DFT-LDA run on Na/Al co-doped zinc-blende ZnO (8.33% Na and 8.33% Al, as fractions of cation sites), cell and ions relaxed to zero stress, single Zn40Na4Al4O48 SQS cell (remark: not checked against measurements) finished: lattice parameter a = 4.501 Å
r2SCAN meta-GGA run on a-GaZnO (Ga:Zn = 1:5), Ga atom (bonded to 5 O at 1.87 to 2.30 Å), pristine, quenched model 7 (remark: such values missed their lab check; a learned potential made the glass; the sign means little, as η is near 1) finished: ⁷¹Ga C_Q = -14.9 MHz, η_Q = 0.93
r²SCAN on HSE06 geometries run on GaAs, titanium replacing gallium (Ti(Ga)), charge 0, spin 1/2, about D2d symmetry, nucleus: As with 3 Ga at 2.45 to 2.46 Å and 1 Ti at 2.51 Å, 2.51 Å from the atom with the most spin, mean of 4 alike (remark: the isotropic part lacks core polarization; in a test radical the isotropic part was over 25% off the all-electron value) finished: ⁷⁵As isotropic hyperfine coupling constant a_iso = -44.1 MHz, axial component T of the As-75 hyperfine tensor (A∥ = a_iso + 2T) = -5.26 MHz
HSE06 hybrid DFT run on α-Al2O3 (R-3c, no. 167), yttrium-chlorine pair (Y(Al)–Cl(O)), charge +2, spin 1/2, about C1 symmetry, nucleus: O with 3 Al at 1.86 to 1.94 Å and 1 Y at 2.09 Å, 2.2 Å from the atom with the most spin finished: ¹⁷O isotropic hyperfine coupling constant = -52.1 MHz, anisotropic ¹⁷O hyperfine coupling constant b (A∥ = a + 2b) = -31.5 MHz, ¹⁷O nuclear quadrupole coupling e²Qq/h = -2.82 MHz, quadrupolar asymmetry parameter η_Q = 0.59, net unpaired spin inside the atomic Voronoi polyhedron = 0.181 electrons, integrated s spin density inside the atomic PAW sphere = 0.008 electrons
RPBE//r²SCAN+rVV10 run on bixbyite-type Y2O3(111) prefluorinated with 3.1 F/nm² in bridge sites, after uptake of 3.1 HF/nm², reaction HF(g) → HF(surface, split or whole), 1.94 nm² surface cell (remark: not checked against measurements; a rebuilt layer, which a real surface needn't reach) finished: average ΔE of reaction over the coverage range from zero to the present coverage = -1.64 eV, average ΔE of reaction over the coverage range from 2.1 per nm² to the present coverage = -1.63 eV
rev-vdW-DF2//r²SCAN+rVV10 run on α-cristobalite SiO2(101) slab terminated with F at an areal density of 4.9 nm⁻², etch step (*O)3SiF + H(g) → (*O)2SiHF + *O• (H• breaking the Si-O back bond, from the Si side), 1.63 nm² surface cell (remark: r2SCAN+rVV10 missed its lab check on barriers; a lower path may exist; semilocal DFT tends to lower or remove radicals' barriers; the saddle may be that of another motion) finished: activation barrier relative to the adsorbed reactants = 1.70 eV, overall activation barrier ΔE‡ (largest uphill difference between any state and a subsequent one) = 1.70 eV
rev-vdW-DF2 run on elementary step SiH2I2* → SiH2I* + I* on NiSi2(111) (Si termination) with CH2CHCH2 pre-adsorbed at 5.2 per nm², surface cell area 1.15 nm² (remark: this method missed its lab check on clean surfaces' barriers; the surface itself rearranges; the layer has a lower arrangement that the search missed; the barrier may be too high, as the path starts above the reactants' lowest state; the layer rearranges into a higher form than its reference, and a lower one may exist; the search may have missed a lower arrangement of the layer; only an estimate, as no saddle converged) finished: energy barrier for the surface reaction from the adsorbed initial state = 1.76 eV, E_TS − E(separately adsorbed products) = 2.03 eV
B3LYP-D4/C-PCM run on first transition state in the aqueous cleavage of the Si-O bond of Si(CH3)2(OH)-OSiH3 (a cluster model of a low-k organosilicate) by HF with HCl, 3 further explicit waters, etchant at 1 mol/L, its parts already together, associative path; at this point: Si-F forms and H transfer finished: Si–O(leaving group) distance = 1.649 Å, imaginary-mode frequency ν_i (magnitude) = 244 cm-1, silicon–fluorine separation along the forming bond = 2.181 Å, attack angle relative to the bond to the leaving group = 82 deg
RPBE//r²SCAN+rVV10 run on Ge(111):H (1 H per top Ge), etch step (*Ge)SiHF2 + HF(g) + H2O(g) → *GeH + H2O(g) + SiHF3(g) (HF breaking the last Si-Ge back bond, with H2O as the proton's relay), 1.25 nm² surface cell (remark: not checked against measurements; other bonds change too) finished: ΔE_rxn with reactants and products at infinite separation = -1.34 eV, energy change on forming the adsorbed products from the separated reactants = -1.21 eV, ΔE_des for removal of both gas-phase products = -0.13 eV
r²SCAN+rVV10 run on ferroelectric Pca2_1 Hf0.5Zr0.5O2(001) film sandwiched between Ti-terminated TiN(111) electrodes under short-circuit conditions, 8 cation planes thick, ordered alloy, rock-salt TiN strained to fit the film, abrupt single-domain model, polarization counted from cubic fluorite, with 1/2 O removed and 1/2 N added for each outermost cation at its top interface, polarized away from the top interface (remark: not checked against measurements; the film became distorted at an interface) finished: out-of-plane polarization at the film center normalized to the bulk value = 87 %
HSE06-D3(BJ)//r²SCAN+rVV10 run on ZnF2(110), ligand transfer F* + BBr3 → Br* + BFBr2, which hands Br to a top Zn atom (originally bonded to 5 F), 1.65 nm² cell (remark: not checked against measurements) finished: adsorption energy before reaction (negative if bound) = -1.55 eV, energy of the adsorbed product state with respect to the separated reactants = -1.25 eV, ΔE (separated reactants → separated products, most stable surface structure found) = -1.11 eV
ωB97X-D3(BJ) run on gaseous NbCl4(OtBu), name: (tert-butoxo)tetrachloroniobium finished: center-to-ligand d_min(Nb–Cl) = 2.296 Å, maximum centre-to-ligand Nb–Cl distance = 2.339 Å, r(Nb-O) = 1.777 Å, smallest angle subtended at niobium by two bonded chlorine atoms = 87 deg, maximum Cl-Nb-Cl angle = 168 deg, smallest Cl–Nb–O valence angle = 95 deg
RPBE//rev-vdW-DF2 run on H adatom on Al/Co-terminated CoAl(110) pre-dosed with Al(CH3) at 6.6 nm⁻², surface cell area 0.91 nm² (remark: the same calculation in rev-vdW-DF2 missed its lab check on clean surfaces) finished: formation energy E_f with respect to gaseous H2 = -0.33 eV, change in adsorption energy relative to the clean surface (positive = weaker binding) = 0.27 eV
DFT (PBEsol) run on h-BN (P63/mmc), C on B's site next to C on N's site, at the measured lattice, charge 0, C2v symmetry finished: C-C bond distance at the defect site = 1.377 Å
r2SCAN meta-GGA run on InP, phosphorus-beryllium pair (P(In)–Be(In)), charge +1, Cs symmetry, local vibrational mode: the 5th highest of 14 found about its light atoms (remark: further local modes may be missing; the cell may be too small) finished: harmonic wavenumber ν̃ = 370 cm-1
optB88-vdW//rev-vdW-DF2 run on reaction SiH3CH3* → CH3* + SiH3* on Ni-terminated δ-Ni2Si(100) (axes b < a < c) precovered with 5.7 Cl per nm², surface cell area 1.05 nm² (remark: the same calculation in rev-vdW-DF2 missed its lab check on clean surfaces' barriers; the layer rearranges into a higher form than its reference, and a lower one may exist; the barrier may be too low, as DFT didn't follow the whole path) finished: energy barrier for the surface reaction from the adsorbed initial state = 1.30 eV, E_TS − E(separately adsorbed products) = 1.09 eV, apparent activation energy relative to the gas-phase reactant = -0.11 eV
LAK on r²SCAN geometries run on low-density amorphous structure of InGaZnO4 at 4.75 grams per cubic centimetre, O atom (bonded to 2 In and 1 Ga; 3.42 Å from the defect) at an O vacancy (charge +2; the missing O was bonded to 3 In and 1 Ga; nearest metals In at 2.0 Å, In at 2.2 Å, Ga at 2.4 Å, In at 2.8 Å and Zn at 3.6 Å) (remark: such values missed their lab check; a learned potential made the glass; includes a lasting rearrangement of the glass) finished: ¹⁷O NMR quadrupolar coupling parameter C_Q = 4.59 MHz
HISS run on V_Ga near the HfO2/GaN(0001) interface, depth 6.1 Å in GaN, interface 1 = Ga-polar (0001) GaN meeting HfO2, 4 N nearest neighbours (remark: one site in one model; a metastable level in HSE06; the defect moves or rebonds away from this site; the same calculation in HSE06 missed its lab check) finished: ε(+3/+2) − E_VBM, GaN = 1.86 eV
HSE06 hybrid DFT run on HfZrO4 (Pc, no. 7), vacancy-silicon pair (V(O)–Si(Hf)), polar orthorhombic phase, Hf and Zr in alternate (001) planes, charge -1, spin 1/2, on the O site with 2 Hf and 1 Zr at a mean 2.11 Å, about C1 symmetry, nucleus: Si with 2 O at 1.72 to 1.73 Å, part of the defect and with the most spin finished: net unpaired spin inside the atomic Voronoi polyhedron = 0.470 electrons, integrated s spin density inside the atomic PAW sphere = 0.067 electrons, l = 1 component of the spin population in the atom's PAW sphere = 0.155 electrons, N_d↑ − N_d↓ in the atom's PAW sphere = 0.003 electrons
PBE0-D3(BJ)//ωB97X-D3(BJ) run on intermediate of the gas-phase ligand exchange Ir(acac)(CO)2 + GeH4 → IrH(CO)2 + GeH3OC(CH3)(CHC(CH3)(O)), singlet, whose only reacting bonds are the old Ir-O and the new Ir-H, off the path; acac: acetylacetonate (remark: not checked against measurements) finished: relative enthalpy ΔH at 298 K (isolated reactants taken as zero) = -31.1 kJ/mol
BEEF-vdW on rev-vdW-DF2 geometries run on bare Ta(110) substrate, ordered monolayer of the amine C10H6F17N (R-NH2 → RNH2*, R = 1H,1H,2H,2H-perfluorodecyl), molecular coverage 3.26 nm⁻², 1 per periodic cell (remark: this kind of calculation missed its lab check; such changes were mostly too negative) finished: WF shift vs. uncoated substrate = -1.19 eV
BEEF-vdW on rev-vdW-DF2 geometries run on clean rutile TiO2(110) slab, ordered monolayer of the carboxylic acid C9H18O2 (R-COOH → RCOO* + H*, R = octyl, H* on a surface anion), molecular coverage 2.61 nm⁻², 1 per periodic cell (remark: this kind of calculation missed its lab check; sensitive to the slab's thickness; such changes were mostly too negative) finished: work function change upon coating (vacuum level shift, no band bending) = -1.33 eV
r2SCAN meta-GGA run on amorphous phase of In-Ga-Zn-O with 1:3:2 cation stoichiometry, Ga atom (bonded to 4 O; 2.86 Å from the defect) at interstitial H (charge -1; as a hydroxyl; nearest metals Zn at 2.6 Å, Zn at 2.7 Å, Ga at 2.7 Å, In at 2.8 Å and Ga at 2.9 Å) (remark: such values missed their lab check; a learned potential made the glass; metals trap two of the electrons, and in HSE06 such forms are almost never as stable as charge +1) finished: ⁷¹Ga C_Q = 9.8 MHz, η_Q = 0.21
r²SCAN on r²SCAN+rVV10 geometries run on Ru(0001) surface with a 1/4 ML p(2×2) oxygen adlayer in hcp hollow sites, surface Ru atom (bonded to H and 9 Ru; 1.2 Å below the adsorbate-free surface's top heavy atom; one of 2 alike) beside intact adsorbed Hf(NEtMe)4, 0.57 nm⁻² coverage finished: atoms-in-molecules (AIM) charge on Ru in the ground state = 0.01 e, Bader charge of Ru with the core hole (hole charge included) = -0.27 e
DFT (PBEsol) run on monolayer α-In2Se3-type GaInTe3 whose planes run Te, Ga, Te, In, Te from the bottom, reversed form, fourfold metal above, in the cell of the polar form with fourfold metal below (remark: not checked against measurements) finished: valence band edge referenced to the upper vacuum level = -4.619 eV, vacuum-aligned CBM (top-side vacuum reference) = -4.352 eV
HSE06 on r²SCAN geometries run on amorphous In-Ga-Zn oxide (In:Ga:Zn = 5:1:3), Ga atom (bonded to 4 O; 2.78 Å from the defect) at interstitial H (charge -1; as a hydroxyl; nearest metals Zn at 2.3 Å, Zn at 2.4 Å, In at 2.5 Å, Zn at 2.7 Å and Ga at 2.8 Å) (remark: such values missed their lab check; a learned potential made the glass; the structure isn't a minimum in HSE06; it may ionize in a larger cell; metals trap two of the electrons, and in HSE06 such forms are almost never as stable as charge +1; includes a lasting rearrangement of the glass) finished: ⁷¹Ga C_Q = 8.3 MHz
rev-vdW-DF2 run on TaCl5 on Si-terminated TaSi2(10-12) with 7.9 Cl atoms per nm² preadsorbed, surface cell area 1.53 nm² (remark: the surface itself rearranges; the layer rearranges into a lower form than its reference; may include a further rebuilding of the surface) finished: r_max(Ta–Cl), adsorbate-internal bonds = 2.34 Å
PBEsol on HSE06 geometries run on rutile GeO2 (P4_2/mnm, no. 136), arsenic-arsenic pair (As(Ge)–As(Ge)), charge +1, spin 1/2, about C2v symmetry, nucleus: O with 3 Ge at 1.87 to 1.90 Å, 4.34 Å from the atom with the most spin, mean of 2 alike (remark: this charge is never the stable one) finished: ¹⁷O isotropic hyperfine coupling constant = -21.6 MHz, anisotropic ¹⁷O hyperfine coupling constant b (A∥ = a + 2b) = -1.28 MHz, ¹⁷O nuclear quadrupole coupling e²Qq/h = 7.84 MHz, net unpaired spin inside the atomic Voronoi polyhedron = 0.010 electrons
HSE06 on r²SCAN geometries run on amorphous phase of In-Ga-Zn-O with 2:1:3 cation stoichiometry, Zn atom (bonded to 4 O at 1.90 to 2.06 Å), pristine, quenched model 3 (remark: such values missed their lab check; a learned potential made the glass) finished: ⁶⁷Zn NQCC (C_Q) = 38.6 MHz
HISS run on monoclinic HfO2 (P2_1/c, no. 14), lithium-strontium pair (Li(i)–Sr(Hf)), total spin moment of 1 μB in the 0 charge state and 0 μB in the -1 charge state, with a metastable structure in the -1 charge state (remark: one charge is never the lowest (negative U); such barriers missed their lab check, and real ones can be far lower) finished: classical barrier for electron capture at charge state 0 (configuration-coordinate diagram) = 1.45 eV, non-radiative electron-capture barrier by Marcus theory, starting from charge state 0 = 1.91 eV
r²SCAN + T-matrix and Boltzmann transport run on ZnSe, interstitial iron (Fe(i)), charge state +1, 3 unpaired electrons, free-carrier scattering neglected, defect concentration 1 × 10²⁰ cm⁻³ (remark: this method missed its lab check on dopants that give free carriers; the defect's scattering is probably a little low; leaves out scattering by the defect's spin or reorientation) finished: lattice thermal conductivity κ_L at 300 K with the defect modeled as a massless force-constant perturbation = 13.9 W/(m·K)
PBEsol ΔSCF on r²SCAN geometries run on GaN, vacancy-calcium pair (V(N)–Ca(Ga)), charge 0, atom: Ca with 3 N at 2.22 to 2.25 Å, part of the defect (remark: such values missed their lab check, which had only other elements) finished: Ca 2p core-level binding energy shift relative to substitutional Ca on the Ga site in charge state -1 = 1.01 eV